DFT results

interstitial Cu at the Σ7 (321)[-111] symmetric tilt grain boundary in diamond-cubic Si, most stable site, charge +1, one solute atom per 1.66 nm² / r²SCAN (remark: no finite-size charge correction) / solute-to-nearest-Si distance for the Cu solute: 2.37 angstrom / Bader partial charge of the Cu impurity atom: 0.05 e / Voronoi volume VV of solute Cu: 20.3 Å³